Calculated properties

Q: What does PET-OMAD-S (machine-learned potential) give for Ag2AlBaMg [No. 22] (F222-type ordering)?
A: The formation enthalpy is -0.2 eV atom⁻¹.

Q: What does PBEsol give for Al4Co5Ti [No. 123]?
A: The formation enthalpy is -0.6 eV atom⁻¹.

Q: What does SCAN+rVV10 give for Ag2AuGa6Pd [No. 3] (remark: doubtful: it includes the strain energy of another functional's geometry)?
A: The formation enthalpy is -0.1 eV atom⁻¹.

Q: What does HSE06 give for Ag4InSb2Sn [No. 115] (remark: doubtful: it includes the strain energy of another functional's geometry)?
A: The formation enthalpy is 0.1 eV atom⁻¹.

Task: estimate the HSE06 result for Be4Bi3Cs [No. 123] (remark: doubtful: it includes the strain energy of another functional's geometry).
Answer: formation enthalpy 0.2 eV atom⁻¹

Q: What does MS-PBEl give for Hg4Se7TeZn4 [No. 156] (remark: doubtful: it includes the strain energy of another functional's geometry)?
A: The formation enthalpy is -0.4 eV atom⁻¹.

Q: What does HSE06+D3(BJ) give for C16H12O2Se9 [No. 2] (remark: doubtful: it includes the strain energy of another functional's geometry)?
A: The formation enthalpy is 0.1 eV atom⁻¹.

Task: estimate the PBEsol+SOC result for GeSSr3 [No. 221].
Answer: formation enthalpy -0.9 eV atom⁻¹

Task: estimate the HSE06 result for Bi2InTe4 [No. 55] (remark: doubtful: it includes the strain energy of another functional's geometry).
Answer: formation enthalpy -0.2 eV atom⁻¹

Task: estimate the TM result for CrRuTa2 [No. 225].
Answer: formation enthalpy -0.3 eV atom⁻¹

Task: estimate the r2SCAN+SOC result for Ga5PtRu4 [No. 123].
Answer: formation enthalpy -0.4 eV atom⁻¹

Q: What does PET-OMat-S (machine-learned potential) give for C3NbTa2 [No. 63]?
A: The formation enthalpy is -0.6 eV atom⁻¹.

Q: What does PBEsol give for AlAs3Ga4N2 [No. 160]?
A: The formation enthalpy is -0.2 eV atom⁻¹.

Task: estimate the MACE-MPA-0 (machine-learned potential) result for Al2Ge2O7 [No. 96].
Answer: formation enthalpy -2.3 eV atom⁻¹

Task: estimate the MACE-MPA-0 (machine-learned potential) result for CoZn5Zr [No. 123].
Answer: formation enthalpy -0.1 eV atom⁻¹

Task: estimate the TM result for Ca2YTe3 [P-3m1].
Answer: formation enthalpy -1.6 eV atom⁻¹